Computed values

r2SCANh predicts that Ag1 B1 O2 in C2/c, No. 15 (remark: doubtful: it includes the strain energy of another functional's geometry) has a total energy with respect to the C2/m structure of -3.21 meV per atom.